DFT results

- Al5S8 [F-43m], P substituting for S (3-fold site), 1 in 32: r²SCAN substitution energy 0.23 eV
- BaSiSe3 [C2/m], Al replacing Si, 1 of 8 replaced: vdW-DF-cx (remark: doubtful: it includes the strain energy of another functional's geometry) substitution energy -0.16 eV
- La4Ag3Sn [I4/mmm], Bi substituting for Sn, 1 in 4: OFR2 (remark: doubtful: it includes the strain energy of another functional's geometry) substitution energy -0.16 eV
- In4Ga4PSb7 [Pm], Ge replacing Ga (site 1 of 4), 1 of 8 replaced: OFR2 (remark: doubtful: it includes the strain energy of another functional's geometry) substitution energy 1.05 eV
- MnFe3Si4 [R3], Ge replacing Si (next to 6 Fe, 1 Mn and 6 Si), 1 of 16 replaced: HSE (remark: doubtful) substitution energy 0.44 eV
- ZrAuGa [Pnma], Si replacing Ga, 1 of 8 replaced: r²SCAN substitution energy -0.12 eV
- Y3Zn9Al2 [C2/m], Pb substituting for Al, 1 in 4: GGA-PBEsol substitution energy 0.78 eV
- K2NaRhH6 [P-3m1], Ca replacing K, 1 of 12 replaced: r²SCAN substitution energy 0.08 eV
- Bi8Se3 [C2/m], P substituting for Se (6-fold site), 1 in 9: vdW-DF2 (remark: doubtful) substitution energy 1.09 eV
- HfSe3 [P2_1/m], Re replacing Se (site 1 of 3), 1 of 24 replaced: rev-vdW-DF2 (remark: doubtful: it includes the strain energy of another functional's geometry) substitution energy 2.35 eV
- Ti5Ge2Si [Fmmm], Bi substituting for Si, 1 in 4: LDA (remark: doubtful: it includes the strain energy of another functional's geometry) substitution energy 0.98 eV
- zircon-type LuVO4 [I41/amd], Cd substituting for Lu, 1 in 8: r2SCAN+D3(BJ)-ATM substitution energy 9.46 eV
- Nb4AlSnC2 [P-6m2], B replacing C, 1 of 8 replaced: BEEF-vdW substitution energy 0.16 eV
- KInS [Cmcm], Se substituting for S, 1 in 12: LDA (remark: doubtful: it includes the strain energy of another functional's geometry) substitution energy 0.39 eV
- As2Se3 [C2/m], Sc substituting for As (6-fold site), 1 in 12: rVV10 substitution energy -3.91 eV
- Pb4Se3Te [P4/mmm], Bi replacing Te, 1 of 4 replaced: GGA-PBEsol substitution energy 1.46 eV